TiCuGe (space group No. 139) by r²SCAN -> intrinsic resistivity at 300 K 13.1 μΩ·cm
Cu2NiLa (space group No. 160) by r²SCAN -> intrinsic resistivity at 300 K 26.1 μΩ·cm
AlLu2Si2 (space group No. 71) by r²SCAN -> intrinsic resistivity at 300 K 20.7 μΩ·cm
Pt2CuZn (space group P4/mmm) by r²SCAN -> intrinsic resistivity at 300 K 4.8 μΩ·cm
Ni2GaSb (space group P-6m2) by PBEsol -> intrinsic resistivity at 300 K 8.5 μΩ·cm
Hf4C3N (space group No. 123) by r²SCAN -> intrinsic resistivity at 300 K 14.2 μΩ·cm
MoAl2 (space group Pmmn) by r²SCAN -> intrinsic resistivity at 300 K 11.4 μΩ·cm; vs expt.: MoAl2 (phase not stated): resistivity 241 μΩ cm (293 K)
CuMgBa (space group No. 129) by PBEsol -> intrinsic resistivity at 300 K 26.9 μΩ·cm
MoW2Ta3 (space group No. 35) by r²SCAN -> intrinsic resistivity at 300 K 9.8 μΩ·cm
Zr2CAs (space group No. 160) by r²SCAN -> intrinsic resistivity at 300 K 58.9 μΩ·cm
VMoC (space group P31m) by PBEsol -> intrinsic resistivity at 300 K 36.5 μΩ·cm
LaHf2Zn (space group P4/mmm) by r²SCAN -> intrinsic resistivity at 300 K 45.3 μΩ·cm
ZnIr2Y2 (space group No. 71) by PBEsol -> intrinsic resistivity at 300 K 27.2 μΩ·cm
MoGaSb (space group I4mm) by r²SCAN (remark: doubtful) -> intrinsic resistivity at 300 K 45.2 μΩ·cm
Ti2ZrNbN4 (space group No. 25) by r²SCAN -> intrinsic resistivity at 300 K 34.1 μΩ·cm
ZnAgZr4 (space group No. 123) by r²SCAN -> intrinsic resistivity at 300 K 60.8 μΩ·cm